crystal	symmetry	system	functional	lowest optical phonon at the zone centre (negative if imaginary) [cm⁻¹]
Hf$_2$KLuSe$_6$	Amm2	-	PET-OMat-S (machine-learned potential)	-52.30
Li$_2$O$_6$TiW	P4/mmm	-	SevenNet-0 (machine-learned potential)	-173.7
In3Li5O4	C2/m	-	MACE-MPA-0 (machine-learned potential)	-235.8
NiAs-type MnSe	P63/mmc	+2% biaxial strain in the (0001) plane	DFT-PBE	71.60
half-Heusler MgNiBi	F-43m	at 3 GPa	DFT-r2SCAN	166.5
BiSbSeTe$_2$	R3m	at p = 1.5 GPa	PBE+D3(BJ)	48.66
CdCr$_2$Te$_4$	Fd$\bar{3}$m	-	SevenNet-l3i5 (machine-learned potential)	55.15
Ag$_2$O$_2$Pb	I4$_1$/amd	-	DFT-PBEsol	-202.8
CoCu$_3$	C2/m	-	EAM (force field)	112.7
BiLaO$_6$ScY	Pm	-	MACE-MPA-0 (machine-learned potential)	-59.13
rocksalt lead telluride	Fm$\bar{3}$m	uniaxial strain ∥ [001]: -2.4%	DFT-r2SCAN	27.41
NbO$_6$SnSr$_2$	P4/mmm	-	SevenNet-0 (machine-learned potential)	36.74